{"compound": "AsS5Cl", "space_group": "P1", "method": "r2SCAN+rVV10 shifted to the HSE06 gap", "photon energy hν at the 1 per micron onset of direct absorption [eV]": 3.20, "calculated absorption onset relative to the band gap [eV]": 0.25, "photon energy hν at the 10 per micron onset of direct absorption [eV]": 3.62, "direct contribution to the absorption coefficient at 589 nm [per μm]": 0.00, "η_max of an ideal 0.5 μm thick solar cell (direct transitions only) [%]": 2.5}
{"compound": "Zn3CaO4", "space_group": "Amm2", "method": "r2SCAN shifted to the HSE06 gap", "photon energy hν at the 1 per micron onset of direct absorption [eV]": 2.90, "calculated absorption onset relative to the band gap [eV]": 0.06, "photon energy hν at the 10 per micron onset of direct absorption [eV]": 3.70, "direct contribution to the absorption coefficient at 589 nm [per μm]": 0.00, "η_max of an ideal 0.5 μm thick solar cell (direct transitions only) [%]": 5.7}